Computed values

PET-MAD (a learned potential) run on O on the Pd(111)-supported Be monolayer with an interlayer of Os (slab strained by -1%) finished: O adsorption energy at 1/4 ML coverage = -6.72 eV, ΔE_ads(O, 1/4 → 1/2 ML) = -6.27 eV, ΔE_ads(O, 1/2 → 1 ML) = -5.48 eV, vertical vibrational frequency of oxygen at a coverage of 1/4 monolayer = 548 cm⁻¹
PET-MAD (a learned potential) run on atomic oxygen on a +2% strained Co(0001) surface finished: O adsorption energy at 1/4 ML coverage = -4.20 eV, ΔE_ads(O, 1/4 → 1/2 ML) = -3.50 eV, ΔE_ads(O, 1/2 → 1 ML) = -2.36 eV, vertical vibrational frequency of oxygen at a coverage of 1/4 monolayer = 533 cm⁻¹
BEEF-vdW (VASP, free layers: 2, k points: 12, layers: 4) run on atomic oxygen on a +5% strained Be(0001) surface finished: O adsorption energy at 1/4 ML coverage = -4.14 eV, ΔE_ads(O, 1/4 → 1/2 ML) = -4.38 eV
HSE06 (our DFT code) run on O_ads on Os/Pd(111) capped with one monolayer of Al finished: O adsorption energy at 1/4 ML coverage = -4.56 eV, ΔE_ads(O, 1/4 → 1/2 ML) = -4.63 eV, work-function change Δφ at 1/4 monolayer = 0.40 eV